Simulation summary

BiNi$_{4}$Zr$_{3}$AsSb$_{2}$ (I222); LDA (remark: doubtful: it includes the strain energy of another functional's geometry); E$_{mix}$ (ref. Zr$_{3}$Ni$_{4}$Bi$_{2}$Sb$_{2}$ and Zr$_{3}$Ni$_{4}$As$_{2}$Sb$_{2}$, both I$\bar{4}$2m) 11.06 meV per atom